Calculated properties

According to r²SCAN on r²SCAN+rVV10 geometries, a C atom (bonded to 3 H and C) of intact adsorbed EtI on clean TiN(100) (coverage 0.86 per nm²) has a ground-state Bader charge of C of 0.01 e, a Bader charge on C in the core-hole state, including the charge of the hole of -1.14 e and a screening electrons gained by the adsorbate with the core hole (Bader count, which overstates charge transfer) of 0.75.

According to ωB97M(2)//PBE0-D3(BJ), the gas-phase reaction Sr(NEt2)2 → SrH(NEt2) + EtN=CHMe (remark: not checked against measurements) has a ΔH_298K for the reaction of 156.7 kJ mol⁻¹.

At the r²SCAN+rVV10 level, one Al atom on free-standing monolayer 1T-PtS2 with two S vacancies, one in each face and as close as they can be (remark: not checked against measurements; the empty opening is metastable; a trap on the path costs more to leave; leaving the opening costs more) shows an activation energy for penetration of the sheet from the site where it lands of 0.58 eV.

At the ωB97M-V//ωB97X-D3(BJ) level, the gas-phase ion-pair formation e⁻ + GaH3(OH2) → GaH3⁻ + H2O⁺ + e⁻ (remark: not checked against measurements) shows a thermochemical threshold Eth(0 K) of 12.68 eV.

According to rev-vdW-DF2, OBO adsorbed on Ir(211) has an adsorbate net charge from Bader charge analysis of -0.53 e, an adsorption-induced work function change at a coverage of one adsorbate per 1.09 nm² of 0.23 eV and a largest harmonic frequency of the adsorbed species of 1726 cm⁻¹.

At the optB88-vdW//rev-vdW-DF2 level, the reaction Al(C2H5)2* + CuI* → Al(C2H5)2I* + Cu* on Al-terminated θ-CuAl2(001) (remark: the same calculation in rev-vdW-DF2 missed its lab check) shows an activation energy Ea (reference: reactants adsorbed separately) of 0.54 eV.

At the RPBE on rescaled rev-vdW-DF2 geometries level, In in place of one Ni atom 0.5 Å below the Ni/Si-terminated NiSi(111) surface (axes b < a < c) (remark: the same calculation in rev-vdW-DF2 missed its lab check on pure metals; a host atom moved far off its site) shows a substitution energy of In for Ni (In referenced to gas-phase InH3 minus 3/2 H2, Ni to ferromagnetic bulk Ni) of -1.08 eV.

At the r²SCAN with semicore states level, a Ga atom (bonded to 4 O at 1.82 to 1.90 Å) in amorphous Ga-Zn-O with Ga:Zn = 5:1 (defect-free, quenched sample 2) (remark: such values missed their lab check; a learned potential made the glass) shows a ⁷¹Ga quadrupole coupling C_Q (eQV_zz/h) of -24.2 MHz.

According to r²SCAN ΔSCF on r²SCAN+rVV10 geometries, a Xe atom (no bond to the surface) of reacted XeF2 (split into Xe (with no bond to the surface) and 2 × F (on Si)) on Si(100)-(2×1), with one Cl on each dimer atom (coverage 0.85 per nm²) (remark: its lab check passed, but had no case like this; other products may be lower) has a BE(Xe 3d5/2) relative to E_vac of the surface prior to adsorption (single-line experimental calibration) of 675.49 eV.

According to transition-state theory on rev-vdW-DF2//r²SCAN+rVV10, the reaction [C5H9O2]* + MoO2Cl2 → Cl* + [C5H9O2]MoO2Cl at a full inhibitor layer of pivalic acid (bound by tBuCOOH + NH2* → C5H9O2* + NH3; 3.4 per nm²) on amorphous Si3N4, surface groups: 4.3 NH2/nm² + 4.3 NH/nm² (1.16 nm² cell, gas at 10 Pa) (remark: not checked against measurements; a higher saddle may lie on the way; an unconfirmed saddle; its edge-sharing tetrahedra may be unusually reactive; one patch of a glass that a learned potential made; the by-product is still bonded; the slab has a lower form; with estimated vibrations) has a log10 of the site-normalized net reaction rate in s⁻¹ at 250 °C, with competing channels neglected of -20.9, a log10 of the site-normalized net reaction rate in s⁻¹ at 400 °C, with competing channels neglected of -16.3 and a log10 of the site-normalized net reaction rate in s⁻¹ at 550 °C, with competing channels neglected of -13.4.

According to TASK, a-HfO2/a-InGaZnO4 interface with a nearby oxygen vacancy (6.3 Å into the amorphous InGaZnO4 from interface 1, at a site bonded to 2 Ga + 1 In) (remark: one site in one model; a metastable level in HSE06; the glass itself may hold the carrier; includes a wider rearrangement of the stack; not converged with the cell's size; the same calculation in HSE06 missed its lab check) has a (+1/0) charge transition level above the VBM of amorphous InGaZnO4 of 0.93 eV.

At the rev-vdW-DF2 level, HCHO* on Hf/N-terminated HfN(100) (remark: this method missed its lab check on binding energies; the program warned about an electronic state) shows an adsorption free energy in the harmonic approximation at 200 °C and 10 Pa of -1.10 eV, an adsorption free energy in the harmonic approximation at 300 °C and 10 Pa of -0.85 eV and an adsorption free energy in the harmonic approximation at 400 °C and 10 Pa of -0.59 eV.

According to scalar-relativistic LDA, an isolated P⁰–Cu⁰ atom pair (lowest electronic state found, relative to the separate atoms) (remark: not checked against measurements) has an E_int at R = 1.1 Å of 33.23 eV, an E_int at R = 1.2 Å of 20.02 eV, an E_int at R = 1.3 Å of 11.46 eV, an E_int at R = 1.4 Å of 5.814 eV, an E_int at R = 1.5 Å of 2.106 eV and an E_int at R = 1.6 Å of -0.277 eV.

At the r²SCAN+rVV10 level, an isolated TiO2(112) slab of 6 cation layers cleaved from bulk anatase (I41/amd) (with 1 HF taken up on each face per 29 Å² cell) (remark: not checked against measurements) shows a layer-averaged bond length for cation layer 1 (layer 1 outermost, both faces averaged) of 1.890 Å, a layer-averaged bond length for cation layer 2 (layer 1 outermost, both faces averaged) of 1.941 Å and a layer-averaged bond length for cation layer 3 (layer 1 outermost, both faces averaged) of 1.945 Å.

At the RPBE//rev-vdW-DF2 level, *CH3C(C)C(C)CH3 → *CH3C(C)C(C)CH2 + *H over Ru(0001) shows an activation energy from the adsorbed reactant of 0.99 eV.

At the r²SCAN on HSE06 geometries level, oxygen-site carbon next to silicon-site magnesium in alpha-quartz SiO2 (P3221) (charge 0, spin 1, about C1 symmetry, nucleus: O with 2 Si at 1.61 to 1.62 Å, 3.09 Å from the atom with the most spin) (remark: the ground state is unsure; in a test radical the isotropic part was over 25% off the all-electron value) shows a ¹⁷O A_iso of -6.09 MHz and an anisotropic ¹⁷O hyperfine coupling constant b (A∥ = a + 2b) of -1.15 MHz.